{"compound": "tetragonal SrTiO3", "space_group": "I4/mcm", "system": "Pt on Ti's site, charge -1, spin 1/2, about C1 symmetry, nucleus: O with 1 Ti at 1.88 Å, 1 Pt at 2.01 Å and 3 Sr at 2.63 to 2.90 Å, 2.01 Å from the atom with the most spin, mean of 2 alike", "method": "HSE", "remark": "some of the distortion may be the host's own", "p-orbital spin population in the atom's PAW sphere [electrons]": 0.007}
{"compound": "HfZrO₄ (HZO)", "space_group": "Pc, No. 7", "system": "(La_Hf + N_O) complex, polar orthorhombic phase, Hf and Zr in alternate (001) planes, charge +1, spin 1/2, on the O site with 2 Hf and 2 Zr at a mean 2.19 Å, about C1 symmetry, nucleus: Zr with 7 O at 2.00 to 2.38 Å and 1 N at 2.15 Å, 2.15 Å from the atom with the most spin", "method": "HSE", "remark": "this charge is never the stable one", "⁹¹Zr nuclear quadrupole coupling constant (NQCC) [MHz]": 50.7, "η_Q": 0.78, "Voronoi atomic spin population ρ [electrons]": -0.006, "integrated s spin density inside the atomic PAW sphere [electrons]": -0.002, "d-projected spin magnetization within the atom's PAW sphere [electrons]": -0.005}
{"compound": "bare TiN (100) substrate", "system": "C atom (in CH3; bonded to 3 H, and to Ti of the surface) of the adsorbed product of the step AlMe3 → AlMe2* + Me*, coverage 0.86 per nm²", "method": "r2SCAN ΔSCF on r2SCAN+rVV10 geometries", "remark": "its lab check passed, but had no case like this; the program warned about the relaxation's electronic state; the product may have lower forms", "C 1s core-level binding energy relative to E_F (calibrated against one experimental peak) [eV]": 283.07}
{"compound": "HfB₂ (hafnium diboride)", "space_group": "P6/mmm, No. 191", "system": "Tiᵢ diffusion", "method": "optB86b-vdW on r2SCAN geometries", "remark": "not checked against measurements; may not be converged with the cell's size", "highest saddle-point energy along the Ti diffusion path relative to bulk Ti [eV]": 12.83}
{"compound": "the reaction TiCpCl3* → TiCpCl2* + Cl* on Al-terminated Al3Ti(110) precovered with 2.9 CH3CH(CH2)CH3 per nm²", "system": "1.4 nm² cell", "method": "harmonic transition-state theory on optB88-vdW//rev-vdW-DF2", "remark": "the same calculation in rev-vdW-DF2 missed its lab check on clean surfaces' barriers; the layer rearranges into a higher form than its reference, and a lower one may exist; the search may have missed a lower arrangement of the layer; any barrier to entering the layer is left out; may be too fast, as any rise to the separated fragments isn't counted", "log10 of the reactive sticking probability at 300 °C, assuming no blocking by the layer": -0.6}
{"compound": "O/Ru(0001) at θ = 1/4 ML, hcp hollow sites, (2×2)", "system": "band of the Mo-O stretch of O bonded to Mo (one mode per cell) at the reacting site after the step MoO2Cl2 → MoO2Cl* + Cl*, 1.0 nm² cell", "method": "rev-vdW-DF2", "remark": "not checked against measurements; the product may have lower forms", "infrared intensity per cell for polarization perpendicular to the surface [km/mol]": 99}
{"compound": "diamond-cubic germanium", "space_group": "Fd-3m, No. 227", "system": "C_Ge, neutral", "method": "HSE06 (partly with r2SCAN force constants) + T-matrix", "remark": "not checked against measurements", "first (lowest) phonon-scattering resonance frequency, from phase shifts, whether sharp or broad [THz]": 3.9}
{"compound": "added fluorine atom in amorphous W₆₄B₂₀N₁₆", "system": "mean over cells, without zero-point energy", "method": "PBEsol on rescaled r2SCAN geometries", "remark": "not checked against measurements; one hop may have a higher saddle; a cell of the glass isn't fully settled; the settled glass's own saddles weren't calculated, which makes the barrier unsure; an unconverged hop may be higher; leaves out a cell with no converged saddle; for H in metallic glasses such barriers are mostly above the measured ones; a learned potential made the glass", "activation energy Q_p for permeation from gaseous F₂ on a per-atom basis [eV]": 0.76}
{"compound": "wurtzite ZnO(10-10) hydroxylated to 3.0 terminal and 3.0 bridging OH plus 3.0 adsorbed H₂O per nm²", "system": "C atom (in CHO2; bonded to H and 2 O) of reacted HCOOH (split into CHO2 (on Zn) and H (on O)), coverage 0.75 per nm²", "method": "r2SCAN on r2SCAN+rVV10 geometries", "remark": "other products may be lower; less sure, as electrons probably drifted into a level that the hole pulls down", "Q_Bader of C (final state, incl. core-hole charge) [e]": 0.49, "gain in QTAIM electron population of the adsorbate due to the core hole (exaggerates the charge transfer)": 0.35}
{"compound": "the reaction CH3CH2I* → CH2CH2I* + H* on Rh(111) precovered with 1.3 hfac per nm²", "system": "1.57 nm² cell, hfac: hexafluoroacetylacetonate", "method": "optB88-vdW//rev-vdW-DF2", "remark": "the same calculation in rev-vdW-DF2 missed its lab check on clean surfaces' barriers; further bonds break past the saddle", "barrier height from the adsorbed reactant to the transition state [eV]": 0.90}
{"compound": "GeH(SiH₃)₂-SiH₃ + HF₂⁻ + NH₄⁺ reaction (aqueous, Ge-Si cleavage, SiGe cluster model)", "system": "3 further explicit waters, etchant at 1 mol/L, its parts already together, direct path with no adduct", "method": "LC-ωPBE-D3(BJ)/SMD//B3LYP-D4", "remark": "this method missed its lab check; the change with temperature is unreliable; ωB97M-V's barriers for Ge and SiGe are far above those from measured etch rates", "log₁₀(k_TST/s⁻¹) per bond (80 °C, [preassociated etchant] = 1 M)": -16.0}
{"compound": "polar orthorhombic (Pca21) Hf0.5Zr0.5O2 with uncompensated vacancies on 1.56% of the O sites", "system": "clamped to the polar phase's (111) plane at 0% biaxial strain, in its own lowest orientation, one quasi-random Hf16Zr16O63 cell", "method": "LDA", "remark": "not checked against measurements", "min(a_pc, b_pc, c_pc) [Å]": 5.000, "intermediate pseudocubic lattice constant [Å]": 5.004, "max(a_pc, b_pc, c_pc) [Å]": 5.196}